[r²SCAN] Sc6PdIn2 (P-62m): magnitude of e²qQ/h at the In site = 349 MHz, highest-frequency In NQR line = 58.1 MHz
[r²SCAN] TaCoAs (P-62m): magnitude of e²qQ/h at the Co site = 9.91 MHz, highest-frequency Co NQR line = 2.10 MHz
[r2SCAN+rVV10] CdSbSe2Cl (C2/m): magnitude of e²qQ/h at the Cl site = 15.0 MHz, highest-frequency Cl NQR line = 7.91 MHz
[r²SCAN] GdMoO4Cl (C2/m): magnitude of e²qQ/h at the Mo site = 3.96 MHz, highest-frequency Mo NQR line = 1.18 MHz, V_zz(Cl) = 3.66 ×10²¹ V/m², asymmetry parameter of the electric field gradient at Cl = 0.49, magnitude of e²qQ/h at the Cl site = 7.23 MHz, highest-frequency Cl NQR line = 3.76 MHz
[r²SCAN] Ba2Au4Sn3Sb (P-4m2): magnitude of e²qQ/h at the Sb site = 210 MHz, highest-frequency Sb NQR line = 63.0 MHz
[r2SCAN+U] Ac2CoMnO6 (Fm-3m): magnitude of e²qQ/h at the Mn site = 0.064 MHz, highest-frequency Mn NQR line = 0.019 MHz, V_zz(Ac) = 1.43 ×10²¹ V/m², asymmetry parameter of the electric field gradient at Ac = 0.00, V_zz(O) = 7.05 ×10²¹ V/m², asymmetry parameter of the electric field gradient at O = 0.08
[r2SCAN+rVV10] KGe2SbBr8 (P-1): magnitude of e²qQ/h at the Ge site = 39.2 MHz, highest-frequency Ge NQR line = 6.45 MHz, V_zz(Sb) = -4.84 ×10²¹ V/m², asymmetry parameter of the electric field gradient at Sb = 0.89, magnitude of e²qQ/h at the Sb site = 63.5 MHz, highest-frequency Sb NQR line = 17.1 MHz
[r²SCAN] GaRuO4 (P21/c): magnitude of e²qQ/h at the Ru site = 63.2 MHz, highest-frequency Ru NQR line = 17.4 MHz
[r2SCAN+U] MgMnGaO4 (P4122): magnitude of e²qQ/h at the Mn site = 35.6 MHz, highest-frequency Mn NQR line = 10.5 MHz, V_zz(Ga) = -0.20 ×10²¹ V/m², asymmetry parameter of the electric field gradient at Ga = 0.41, magnitude of e²qQ/h at the Ga site = 0.836 MHz, highest-frequency Ga NQR line = 0.429 MHz
[r²SCAN] Sr2Au4ZnGe3 (P-4m2): magnitude of e²qQ/h at the Zn site = 2.83 MHz, highest-frequency Zn NQR line = 0.850 MHz
[r²SCAN] La2O2(SO4) (C2/c): magnitude of e²qQ/h at the S site = 1.33 MHz, highest-frequency S NQR line = 0.673 MHz
[r²SCAN] SrRu2Zn2C (P4/mmm): magnitude of e²qQ/h at the Ru site = 124 MHz, highest-frequency Ru NQR line = 36.9 MHz, V_zz(Zn) = -5.57 ×10²¹ V/m², asymmetry parameter of the electric field gradient at Zn = 0.00, magnitude of e²qQ/h at the Zn site = 16.4 MHz, highest-frequency Zn NQR line = 4.93 MHz
[r²SCAN] FeRh4Zn2Ge (P4/mmm): magnitude of e²qQ/h at the Ge site = 1.25 MHz, highest-frequency Ge NQR line = 0.208 MHz
[r2SCAN+rVV10] AgHg2PaI6 (P-3m1): magnitude of e²qQ/h at the I site = 262 MHz, highest-frequency I NQR line = 71.9 MHz
[r²SCAN] SrMgGe2 (Pnma): magnitude of e²qQ/h at the Mg site = 3.22 MHz, highest-frequency Mg NQR line = 0.914 MHz
[r²SCAN] Pd2Au6Al (C2/m): magnitude of e²qQ/h at the Al site = 7.89 MHz, highest-frequency Al NQR line = 2.17 MHz